Simulation summary

Calculations on LaAg₄Al₂ (I4/mmm, tetragonal) with PBEsol yield a volume of 18.7 Å3/atom. With PET-OMat-S (machine-learned potential), we obtain for NaAlSnTeSe₃ (P1, triclinic) (external pressure of 6 GPa) a volume of 25.3 Å3/atom. With PET-MAD-S 1.6+D3(BJ) (machine-learned potential), we obtain for AuInS₂ (R3̄m, rhombohedral) a volume of 23.4 Å3/atom. With N12, we obtain for Nb₂TiAlC₂ (P6₃mc, hexagonal) a volume of 12.9 Å3/atom. With PET-OMat-S (machine-learned potential), we obtain for MnFe₂Al (Fm3̄m, cubic) (remark: not the ground state) a volume of 11.5 Å3/atom. With HSE06, we obtain for IrRu (C2/m, monoclinic) a volume of 13.6 Å3/atom. With r2SCAN+SOC, we obtain for Ti₃Zn₂Ga (P4/mmm, tetragonal) a volume of 15.3 Å3/atom. With LDA, we obtain for Ba₂CaMgZn₂Se₆ (C2/m, monoclinic) a volume of 24.6 Å3/atom.